First-principles data

[r2SCAN] Ge3V5 [P63/mcm]: frequency shift per unit pressure of the highest Gamma-point phonon = 4.82 cm⁻¹ per GPa, mode Grüneisen parameter of the highest-frequency zone-center phonon = 1.69, dω/dP of the highest Raman-active mode = 4.01 cm⁻¹ per GPa, bulk modulus from hydrostatic compression = 121 GPa, highest Γ-point phonon frequency without LO–TO splitting = 347 cm⁻¹, hardening of the highest Raman-active phonon for 1% linear compression = 14.6 cm⁻¹